{"formula": "BaMnB2O5", "sg": "P21/c", "xc": "r2SCAN+U", "stiffness matrix element C44 [GPa]": 35.0, "stiffness matrix element C55 [GPa]": 30.9, "stiffness matrix element C66 [GPa]": 43.3, "stiffness matrix element C15 [GPa]": 6.6, "stiffness matrix element C25 [GPa]": 3.2, "stiffness matrix element C35 [GPa]": 21.0}
{"formula": "AlSiZr4", "sg": "P4/mcc", "xc": "DFT (r2SCAN)", "stiffness matrix element C11 [GPa]": 178, "stiffness matrix element C12 [GPa]": 77.7, "stiffness matrix element C13 [GPa]": 80.9, "stiffness matrix element C33 [GPa]": 216, "stiffness matrix element C44 [GPa]": 96.3, "stiffness matrix element C66 [GPa]": 73.0}
{"formula": "Ca3Mg4Si4", "sg": "Immm", "xc": "DFT (r2SCAN)", "stiffness matrix element C11 [GPa]": 115, "stiffness matrix element C12 [GPa]": 38.8, "stiffness matrix element C13 [GPa]": 15.7, "stiffness matrix element C22 [GPa]": 89.4, "stiffness matrix element C23 [GPa]": 27.6, "stiffness matrix element C33 [GPa]": 131}
{"formula": "calcium borohydride borate", "sg": "Cmc2_1", "xc": "DFT (r2SCAN)", "stiffness matrix element C11 [GPa]": 84.3, "stiffness matrix element C12 [GPa]": 34.0, "stiffness matrix element C13 [GPa]": 33.4, "stiffness matrix element C22 [GPa]": 81.9, "stiffness matrix element C23 [GPa]": 28.1, "stiffness matrix element C33 [GPa]": 91.5}
{"formula": "Ge2Ir2Pr", "sg": "P4/nmm", "xc": "DFT (r2SCAN)", "stiffness matrix element C11 [GPa]": 236, "stiffness matrix element C12 [GPa]": 133, "stiffness matrix element C13 [GPa]": 128, "stiffness matrix element C33 [GPa]": 254, "stiffness matrix element C44 [GPa]": 67.3, "stiffness matrix element C66 [GPa]": 51.0}
{"formula": "Cu5Ga7Mg", "sg": "Imm2", "xc": "DFT (r2SCAN)", "stiffness matrix element C44 [GPa]": 43.2, "stiffness matrix element C55 [GPa]": 44.1, "stiffness matrix element C66 [GPa]": 41.0}
{"formula": "LiTi3Se6", "sg": "P-3m1", "xc": "r2SCAN+rVV10", "stiffness matrix element C11 [GPa]": 112, "stiffness matrix element C13 [GPa]": 14.1, "stiffness matrix element C33 [GPa]": 55.0, "stiffness matrix element C44 [GPa]": 17.5, "stiffness matrix element C14 [GPa]": 3.9}
{"formula": "C12H14Cl4N4O2Pt", "sg": "P-1", "xc": "r2SCAN+rVV10", "stiffness matrix element C45 [GPa]": 4.6, "stiffness matrix element C46 [GPa]": -0.4, "stiffness matrix element C56 [GPa]": -6.5}
{"formula": "La4Co2Zn3", "sg": "P2/m", "xc": "DFT (r2SCAN)", "stiffness matrix element C44 [GPa]": 30.3, "stiffness matrix element C55 [GPa]": 19.3, "stiffness matrix element C66 [GPa]": 24.0, "stiffness matrix element C15 [GPa]": -1.3, "stiffness matrix element C25 [GPa]": 1.6, "stiffness matrix element C35 [GPa]": -3.8}
{"formula": "MgNb4Pt5", "sg": "P4/mmm", "xc": "DFT (r2SCAN)", "stiffness matrix element C11 [GPa]": 420, "stiffness matrix element C12 [GPa]": 87.3, "stiffness matrix element C13 [GPa]": 147, "stiffness matrix element C33 [GPa]": 352, "stiffness matrix element C44 [GPa]": 140, "stiffness matrix element C66 [GPa]": 59.5}
{"formula": "mullite-type BiMn2O5", "xc": "r2SCAN+U", "stiffness matrix element C44 [GPa]": 80.8, "stiffness matrix element C55 [GPa]": 75.8, "stiffness matrix element C66 [GPa]": 70.5}
{"formula": "Mn(HSO4)2", "sg": "P21/c", "xc": "r2SCAN+U", "stiffness matrix element C11 [GPa]": 52.9, "stiffness matrix element C12 [GPa]": 32.0, "stiffness matrix element C13 [GPa]": 13.4, "stiffness matrix element C22 [GPa]": 93.0, "stiffness matrix element C23 [GPa]": 27.1, "stiffness matrix element C33 [GPa]": 32.6}